r²SCAN predicts that Ba2 Hf1 Ir1 O6 [P-3m1, no. 164] has an enthalpy of formation of -2.71 eV atom⁻¹. r²SCAN predicts that Fe4 Ir1 [I4/m, no. 87] has an enthalpy of formation of -0.13 eV atom⁻¹. r2SCAN+rVV10 predicts that S1 Te2 [Cm, no. 8] has an enthalpy of formation of 0.04 eV atom⁻¹. r²SCAN predicts that HoFe4Al8 [I4/mmm] has an enthalpy of formation of -0.38 eV atom⁻¹. r²SCAN gives Co1 Mn1 Ru4 Sn2 [P4/mmm, no. 123] an enthalpy of formation of -0.04 eV atom⁻¹. r²SCAN predicts that MgMo2O7 [P21/c] has an enthalpy of formation of -2.32 eV atom⁻¹. r2SCAN+rVV10 predicts that As1 Cd4 I2 P1 [I-42m, no. 121] has an enthalpy of formation of -0.33 eV atom⁻¹. r2SCAN+rVV10 predicts that MoO2F2 (molybdenum dioxydifluoride) [P6_3, no. 173] has an enthalpy of formation of -2.41 eV atom⁻¹. Measurements on MoO2F2 (phase not stated) find a formation enthalpy of -1200 kJ/mol, or -2.487 eV/atom (298 K). r²SCAN gives In1 Nb1 O3 [P2_1/c, no. 14] (NSP calculation) an enthalpy of formation of -2.33 eV atom⁻¹. r2SCAN+U predicts that Co1 Cr1 Mo1 O4 [Imma, no. 74] has an enthalpy of formation of -1.93 eV atom⁻¹. r2SCAN+U gives Ag1 Ca1 Co1 F6 [C2/c, no. 15] an enthalpy of formation of -2.60 eV atom⁻¹. r²SCAN gives Fe1 Mg2 W1 [P4/nmm, no. 129] an enthalpy of formation of 0.05 eV atom⁻¹. HSEsol predicts that Au2 Bi2 Cd1 Cs2 [C2/m, no. 12] has an enthalpy of formation of -0.30 eV atom⁻¹. r²SCAN gives In1 Mo1 O1 [P-3, no. 147] an enthalpy of formation of -0.95 eV atom⁻¹. r²SCAN predicts that Co1 Fe1 Na2 O6 [C2/m, no. 12] has an enthalpy of formation of -1.30 eV atom⁻¹. r²SCAN gives N2 S2 Se1 Y4 [C2/m, no. 12] an enthalpy of formation of -2.18 eV atom⁻¹.